[r²SCAN] LaPdHg [P-62m]: average Bader volume of La = 22.3 Å^3, average Bader volume of Pd = 23.2 Å^3, average Bader volume of Hg = 25.9 Å^3
[r²SCAN+U] BaNi2Sc8O15 [Cmc21]: average Bader volume of Ba = 24.6 Å^3, average Bader volume of Ni = 8.8 Å^3, average Bader volume of Sc = 8.3 Å^3, average Bader volume of O = 13.6 Å^3
[r²SCAN] K₃TeF₇ [Cm]: average Bader volume of K = 19.9 Å^3, average Bader volume of Te = 13.4 Å^3, average Bader volume of F = 16.8 Å^3
[r²SCAN] Sr₃Zn₂ [P4/mbm]: average Bader volume of Sr = 29.3 Å^3, average Bader volume of Zn = 43.7 Å^3
[r²SCAN+rVV10] Ba₂SiSe₄ [P2₁/c]: average Bader volume of Ba = 28.0 Å^3, average Bader volume of Si = 8.3 Å^3, average Bader volume of Se = 36.7 Å^3
[r²SCAN] Pt₃AgB [C2/m]: average Bader volume of Pt = 17.0 Å^3, average Bader volume of Ag = 15.7 Å^3, average Bader volume of B = 5.8 Å^3
[r²SCAN] Nb4VRu [P4/mmm]: average Bader volume of Nb = 16.6 Å^3, average Bader volume of V = 13.2 Å^3, average Bader volume of Ru = 19.3 Å^3
[r²SCAN+U+rVV10] Al2TiI4Br4 [C2/m]: average Bader volume of Al = 6.0 Å^3, average Bader volume of Ti = 13.6 Å^3, average Bader volume of I = 48.7 Å^3, average Bader volume of Br = 40.5 Å^3
[r²SCAN] ScGa [I41/amd]: average Bader volume of Sc = 12.7 Å^3, average Bader volume of Ga = 27.1 Å^3
[r²SCAN+rVV10] Li2AgReCl8 [P2/m]: average Bader volume of Li = 3.7 Å^3, average Bader volume of Ag = 17.6 Å^3, average Bader volume of Re = 13.0 Å^3, average Bader volume of Cl = 27.8 Å^3
[r²SCAN] Pd₃Au₂Ge [Cmmm]: average Bader volume of Pd = 15.3 Å^3, average Bader volume of Au = 18.0 Å^3, average Bader volume of Ge = 12.8 Å^3
[r²SCAN+rVV10] PHSF₂ [P2₁/c]: average Bader volume of P = 5.7 Å^3, average Bader volume of H = 9.0 Å^3, average Bader volume of S = 33.8 Å^3, average Bader volume of F = 15.2 Å^3